crystal & space group & system & functional & remark & principal value of A(²⁵Mg) with the lowest magnitude [MHz] & ²⁵Mg principal hyperfine coupling constant of intermediate magnitude [MHz] & largest-magnitude principal value of the ²⁵Mg hyperfine tensor [MHz] \\
\hline
MgO & Fm-3m & F on O's site next to N on O's site, charge +1, spin 1/2, about C2 symmetry, nucleus: Mg with 4 O at 2.02 to 2.10 Å, 1 N at 2.10 Å and 1 F at 2.25 Å, 2.1 Å from the atom with the most spin, mean of 2 alike & HSE06 hybrid DFT & the isotropic part lacks core polarization & 2.26 & 3.38 & 3.40 \\